Simulation summary

1. amorphous ternary oxide containing indium and zinc in a mole ratio of 1 to 2, In atom (bonded to 5 O; 3.14 Å from the defect) at interstitial H (charge -1; as a hydroxyl; nearest metals Zn at 2.4 Å, Zn at 2.5 Å, In at 2.9 Å, Zn at 3.0 Å and In at 3.1 Å): HSE06 on r2SCAN geometries (remark: such values missed their lab check, which had only other elements; a learned potential made the glass; it may ionize in a larger cell; metals trap two of the electrons, and in HSE06 such forms are almost never as stable as charge +1; includes a lasting rearrangement of the glass) quadrupole coupling constant C_Q of ¹¹⁵In 257 MHz
2. amorphous Ga-Zn oxide (Ga:Zn = 2:1), O atom (of a hydroxyl; neighbours Ga at 1.93 Å (which has 5 O), Zn at 2.08 Å (5 O), Zn at 2.16 Å (5 O); H at 0.973 Å; 0.97 Å from the defect) at interstitial H (charge +1; as a hydroxyl; nearest metals Zn at 2.4 Å, Ga at 2.4 Å, Ga at 2.5 Å, Zn at 2.6 Å and Ga at 2.7 Å), 1 eV broadening, energy scale calibrated to ZnO's measured peak: r2SCAN with a full core hole (remark: not checked against measurements; a learned potential made the glass) O K-edge σ_abs at peak 1 of 2 1.80 Mb, σ_abs at O K-edge peak 2 of 2 1.04 Mb
3. P21/c HfO2 with 6.25% of the cations replaced by Mg, charge-balanced by O vacancies at 3.12% site concentration, ε_xx = ε_yy = -2% referred to the polar phase's (111) plane, this phase's own lowest-energy orientation, one SQS realization, Hf30Mg2O62: DFT-r2SCAN (remark: not checked against measurements; the monoclinic phase is strongly distorted) mean static dielectric constant at fixed strain 20.1, static permittivity normal to the film at fixed strain, with its long axis at about 55° to the film's normal, its twofold axis at about 55° to the film's normal and the normal within its acute angle 19.7, one third of the trace of the optical dielectric tensor 4.44, lowest principal clamped static permittivity ε^S 15.6, median principal value of the static relative permittivity tensor, constant strain 19.9, largest eigenvalue of the static dielectric tensor at fixed strain 24.7
4. amorphous InGaZnO_x (In/Ga/Zn molar ratio 4/1/1), In atom (neighbours O at 2.05, 2.07, 2.16, 2.19 and 2.29 Å; nearest metal In at 3.16 Å; 1.97 Å from the defect) at an O vacancy (charge +2; the missing O was bonded to 4 In; nearest metals In at 2.0 Å, In at 2.3 Å, In at 2.5 Å, In at 2.6 Å and In at 3.1 Å): HSE06 ΔSCF on r2SCAN geometries (remark: not checked against measurements; a learned potential made the glass; includes a lasting rearrangement of the glass; without the cell's charged background, about 0.2 eV higher per unit of positive charge) E_B(In 3d) − ⟨E_B(In 3d, defect-free film)⟩ 0.35 eV